At the rev-vdW-DF2 level, solid Mo(C4H6F3O)4O (C4H6F3O has SMILES CC(C)([O-])C(F)(F)F) (molecular crystal, space group P-1, hypothetical packing copied from the W analogue) (remark: this method missed its lab check on differences between like compounds; melting and decomposition are ignored; this method overstates metal-organics' vapor pressures, on average over tenfold; a very soft mode may overstate the entropy and pressure; this functional's sublimation energies depend on the pseudopotentials) shows a log10 of the vapor pressure in Pa (25 °C) of -3.5, a log10 of the vapor pressure in Pa (75 °C) of -0.5, a log10 of the vapor pressure in Pa (125 °C) of 1.8, a log10 of the vapor pressure in Pa (175 °C) of 3.5 and a sublimation temperature at a vapor pressure of 1 Torr of 407 K.
According to r²SCAN+rVV10, a gain peak (mostly the Si-H stretch of SiH bonded to Ge and two Si) in the infrared difference spectrum (after less before, reacting groups only, field normal to the surface, 20 cm-1 line width) of the step Si2H6(g) → Si2H5* + H* (at the two atoms of one dimer (bare Si and bare Si)) on clean Si0.75Ge0.25(001)-2×1 (cell covering 2.4 square nanometres) (remark: the product may have lower forms) has a harmonic wavenumber of 2151 cm-1.
At the rev-vdW-DF2 level, CCHCHCCCO adsorbed on the Rh (211) facet shows a net Bader charge on the adsorbate of -0.99 e, a work function change on adsorption (one adsorbate per 1.07 nm²) of -0.28 eV and a highest harmonic wavenumber of the adsorbate of 3065 cm-1.
According to scalar-relativistic Hartree-Fock, the isolated neutral Ga–Y diatomic system (pair energy minus the sum of the isolated-atom energies, lowest state found) (remark: not checked against measurements) has an interaction energy (2.2 Å apart) of 1.227 eV and an interaction energy (2.4 Å apart) of 0.102 eV.
According to rev-vdW-DF2, the reaction CHNH2* → CNH2* + H* on Si-terminated HfSi(210) (axes b < c < a) (remark: this method missed its lab check) has an activation barrier from the adsorbed reactant of 1.09 eV.
According to rev-vdW-DF2, substitutional Re at the Zr site in a freestanding β-ZrNCl monolayer (remark: a further charge may be stable) has a most stable charge with Fermi level in mid gap of 1 e.
At the DD-RSH-CAM level, B on Ta's site in B-Ta2O5 [C2/c] (remark: this charge state isn't settled) shows a distance from the B atom to its nearest neighbour, O (charge +4) of 1.46 Å, a displacement of the B atom from the lattice site (charge +4) of 1.66 Å, a distance from the B atom to its nearest neighbour, O (charge +3) of 1.35 Å, a displacement of the B atom from the lattice site (charge +3) of 1.46 Å, a distance from the B atom to its nearest neighbour, O (charge +1) of 1.42 Å and a displacement of the B atom from the lattice site (charge +1) of 1.03 Å.
According to DD-RSH-CAM, an interstitial Fe atom (Fe(i)) in gallium monophosphide (remark: a lower state may be missing; this method missed its lab check) has a highest stable charge of 2 e and a lowest stable charge of 0.00 e.
At the B2GP-PLYP-D3(BJ)//ωB97X-D3(BJ) level, the gas-phase ion-pair formation e⁻ + MgEtCl → MgCl⁻ + C2H5⁺ + e⁻ (remark: not checked against measurements) shows a thermochemical threshold energy at 0 K of 8.94 eV.
According to r²SCAN+rVV10, Cu_6 on clean Ge(100)-p(2×2) with buckled dimers (lowest-energy 2D structure, lying flat) has a shortest Cu-Cu distance within the cluster of 2.39 Å, a shortest distance to a surface Ge atom of 2.40 Å, a net Bader charge on the cluster of 0.26 e, a net Hirshfeld spin moment on the cluster of 0.0 μB and an adhesion energy against the free cluster frozen in this shape (positive if bound) of 10.19 eV.
At the HSE06 on r²SCAN+rVV10 geometries level, scandium-doped ZrO2 in the polar Pca2_1 phase, Sc on 6.25% of cation sites with compensating V_O on 1.56% of O sites ((001) epitaxial film, biaxial strain of +3%, alloy modelled by one Zr30Sc2O63 SQS, spatially uniform switching by oxygen transit through the metal planes, via Pbcm) (remark: not checked against measurements) shows a switching barrier of 188.5 meV per formula unit.
At the optB88-vdW//rev-vdW-DF2 level, the reaction Ru(cyclo[CCHCHCHCH])* → Ru* + cyclo[CCHCHCHCH]* on Al-terminated RuAl(100) (remark: the same calculation in rev-vdW-DF2 missed its lab check; DFT didn't follow the whole path) shows an activation barrier from the adsorbed reactant of 1.17 eV.
At the PBE0-D3(BJ)/SMD//B3LYP-D4 with no outer waters level, [Fe(H2O)6]³⁺(aq) + H2P2O7²⁻(aq) ⇌ [Fe(H2P2O7)(H2O)4]⁺(aq) + 2 H2O (ligand, in any protonation state: pyrophosphate) (remark: the same calculation in ωB97M-V/SMD missed its lab check; the method's mean absolute error on like measurements is 8.8 log units) shows a log10 of the binding constant at 25 °C of 24.7.
According to transition-state theory on rev-vdW-DF2//r²SCAN+rVV10, the reaction Mo(CO)6 → Mo(CO)5* + CO at a full inhibitor layer of butylphosphonic acid (bound by BuPO3H2 + OH* → PC4H10O3* + H2O; 5.4 per nm²), less one molecule per cell, on amorphous Al2O3 with 7.2 OH/nm² (10 Pa gas pressure, 1.11 nm² cell) (remark: not checked against measurements; from a constrained structure, not a true saddle; one patch of a glass that a learned potential made; the final products' energy is unknown; the reference layer relaxed to a lower form; the slab has a lower form; with estimated vibrations) has a log10 of the net rate per site in s⁻¹, ignoring competing reactions (150 °C) of -57.6, a log10 of the net rate per site in s⁻¹, ignoring competing reactions (250 °C) of -46.7 and a log10 of the net rate per site in s⁻¹, ignoring competing reactions (350 °C) of -39.2.
According to r²SCAN-D4//ωB97X-D3(BJ), the reaction BrF(g) + e⁻ → Br⁺(g) + F⁻(g) + e⁻ (remark: not checked against measurements) has a thermochemical threshold energy at 0 K of 11.06 eV.
At the HSE06 on r²SCAN geometries level, vacancy-mediated W diffusion in titanium diboride [P6/mmm, hexagonal] (occupying the Ti lattice site, associated with a missing Ti atom) (remark: not checked against measurements; a hybrid on so coarse a k-mesh is unreliable in a metal; activation energies built on it missed their lab check) shows a migration barrier (within the (001) plane) of 7.96 eV and a top of the highest hop in which the guest moves (above the lowest guest-vacancy pair) of 7.96 eV.
According to r²SCAN + transition-state theory with r²SCAN vibrations, the Lu adatom on Lu-terminated CrB-type LuSi(010) (ideal cut, lowest-energy termination) (remark: this method missed its lab check on pure metals' adatoms; uses lower magnetic states in which it wasn't relaxed; this ideal face wouldn't be stable in equilibrium) has a log10 of the defect's own diffusion coefficient in cm²/s at 300 °C (across [001]) of -11.1, a log10 of the surface mass-transport diffusivity δD in cm³/s at 100 °C (across [001], stoichiometric crystal) of -55.1, a log10 of the surface mass-transport diffusivity δD in cm³/s at 300 °C (across [001], stoichiometric crystal) of -39.0 and a log10 of the surface mass-transport diffusivity δD in cm³/s at 400 °C (across [001], stoichiometric crystal) of -34.5.
At the r²SCAN+rVV10 level, the etch step (*Ge)2(*SiH)SiF + HF(g) + H2O(g) → (*Ge)(*SiH)SiF2 + *GeH + H2O(g) (HF breaking the Si-Ge back bond, with H2O as the proton's relay; Ge in place of two of the site's Si neighbours) on (2×1)-reconstructed Si(100) carrying one H on every dimer atom (simulation cell with a 1.18 nm² cross-section parallel to the surface) (remark: this method missed its lab check on barriers; a higher saddle may lie on the way; the saddle covers only a later part of the step; the saddle covers only part of the step) shows a reverse barrier (from the adsorbed products) of 1.23 eV.
According to HSE06-D3(BJ) on r²SCAN+rVV10 geometries, an antiparallel bilayer of ZrS2 on H-MoTe2 in AbA AcB stacking (sites lettered from the bottom, anions in capitals, strained to a common lattice) (remark: not checked against measurements; sensitive to the layer spacing, which this method didn't relax) has an energy relative to AbA BaC stacking of 116.86 meV per unit cell.
According to HSE06, vacancy-mediated F diffusion on the O sublattice in hafnium(IV) silicate [I4_1/amd, tetragonal] (path: the lowest for long-range travel, charge +1) (remark: not checked against measurements) has a migration barrier of 4.31 eV.
According to DD-r²SCAN, N substituting for O next to an interstitial H atom (N(O)–H(i)) in ferroelectric orthorhombic hafnium(IV) oxide (energetically preferred configuration in each charge state) (remark: not checked against measurements) has a lowest principal value of the elastic dipole (positive if it expands the crystal) (charge 0) of 1.4 eV, a middle principal value of the elastic dipole (positive if it expands the crystal) (charge 0) of 4.2 eV and a highest principal value of the elastic dipole (positive if it expands the crystal) (charge 0) of 5.4 eV.
According to HSE06 at r²SCAN's lattice, Ti substituting for Hf next to an interstitial H atom (Ti(Hf)–H(i)) in hafnium zirconate [Pc, monoclinic] (polar orthorhombic phase, Hf and Zr in alternate (001) planes, charge +1, C1 symmetry, local vibrational mode: the highest of 2, mainly a stretch of O-H) has a harmonic wavenumber of 3694 cm-1.
At the ωB97M-V//ωB97X-D3(BJ) level, the gas-phase oxidative addition Ir(acac)(cod) + NH3 → IrH(acac)(NH2)(cod) (acac: acetylacetonate, cod: 1,5-cyclooctadiene) shows a Eckart tunneling factor at the highest transition state (100 °C) of 2.9, a Eckart tunneling factor at the highest transition state (200 °C) of 1.9, a Eckart tunneling factor at the highest transition state (300 °C) of 1.5 and a Eckart tunneling factor at the highest transition state (400 °C) of 1.3.
At the PBEsol + Boltzmann transport with a constant relaxation time level, platinum cobalt oxide [R-3m, rhombohedral] (at the r2SCAN equilibrium geometry) (remark: the same calculation in r2SCAN missed its lab check on Hall coefficients for a constant mean free path; the mean Hall coefficient's sign depends on the scattering that is assumed; may not be converged; so anisotropic that a polycrystal's value can lie far from the mean; numerically unsure, as it hardly conducts in one direction) shows an ordinary weak-field Hall coefficient at 295 K (negative if electron-like) (field along a) of 27.6 ×10⁻¹⁰ m³/C, an ordinary weak-field Hall coefficient at 295 K (negative if electron-like) (field along c) of -2.26 ×10⁻¹⁰ m³/C and an ordinary weak-field Hall coefficient at 295 K (negative if electron-like) (averaged over directions) of 17.7 ×10⁻¹⁰ m³/C.